First-principles data

one-shot HSE06 on r2SCAN+rVV10 orbitals and geometries predicts that a freestanding (101)-oriented tetragonal ZrO$_{2}$ (P42/nmc) thin film with a thickness of 6 cation layers (indices based on a 3.6 × 3.6 × 5.2 Å unit cell, no adsorbates, 2 Al_Zr + 1 V_O per 45 Å² cell, dopants at the slab center) (remark: not checked against measurements; the doped film is only metastable) has a ΔE$_{sol}$ vs. corundum and monoclinic ZrO$_{2}$ of 1.156 eV per Al. one-shot HSE06 on r2SCAN+rVV10 orbitals and geometries predicts that a freestanding (101)-oriented tetragonal HfO$_{2}$ (P42/nmc) thin film with a thickness of 6 cation layers (indexed on a 3.6 × 3.6 × 5.2 Å cell, bare, doped with 1 Al for Hf and 1 F for O per 45 Å² cell, dopants in the second cation layer) (remark: not checked against measurements; the doped film is only metastable) has a solution energy (taking up corundum and HF and giving off monoclinic HfO2 and H2O) of -0.302 eV per Al.